Formula, System, Functional, Remark, Shortest Mo–O bond length [Å], Length of the longest molybdenum–oxygen bond [Å], Shortest Mo–Cl bond length [Å], Length of the longest molybdenum–chlorine bond [Å], r(Mo_ads–S_surf) [Å], Vertical position with respect to the top non-H surface atom prior to adsorption [Å]
"cubic (zinc-blende) ZnS(110) with a 1:1 H2S:top-layer Zn ratio, one third of the H2S split to SH + H", "Mo atom (bonded to 2 O and 2 Cl, and to S of the surface) of intact adsorbed MoO2Cl2, coverage 0.82 × 10¹⁴ cm⁻²", r2SCAN+rVV10, "the surface is metastable, as it has a lower form", 1.68, 1.71, 2.28, 2.34, 2.66, 2.0